Crystal; Space group; Case; Functional; Remark; Result
monoclinic ZrO2; P21/c; Sr on Zr's site, net spin 0 μB at charge 0 and 1 μB at charge -1, in a metastable form at charge -1; hybrid DFT (HSE06); "one charge is never the lowest (negative U); one vibration describes it poorly; from an extrapolated curve; such values missed their lab check"; dimensionless Huang–Rhys coupling constant S for the defect relaxing in charge state 0 from its charge -1 geometry 39
monoclinic Ga2O3; -; pair made of a C dopant on an O site and an O vacancy (C_{O}–V_{O}), at O sites with 3 Ga neighbors (average 1.91 Å) and 4 Ga neighbors (average 2.01 Å), spin moment 0 μB in the 0 charge state and 1 μB in the -1 charge state; DFT (r2SCAN); "one charge is never the lowest (negative U); one vibration describes it poorly; from an extrapolated curve; such values missed their lab check"; dimensionless Huang–Rhys coupling constant S for the defect relaxing in charge state -1 from its charge 0 geometry 120
ZrSiO4; I41/amd, tetragonal; H interstitial defect (H_{i}), spin magnetic moments of 1 and 0 μB in charge states 0 and -1, respectively, metastable in charge state 0; DD-r2SCAN; "one charge is never the lowest (negative U); one vibration describes it poorly; such values missed their lab check"; "dimensionless Huang–Rhys coupling constant S for the defect relaxing in charge state 0 from its charge -1 geometry 46; 1D effective phonon energy ħΩ, charge 0, 0/-1 CCD 43 meV; dimensionless Huang–Rhys coupling constant S for the defect relaxing in charge state -1 from its charge 0 geometry 46; 1D effective phonon energy ħΩ, charge -1, 0/-1 CCD 55 meV; free-to-bound emission linewidth at 0 K (hole capture in charge state -1) 0.69 eV"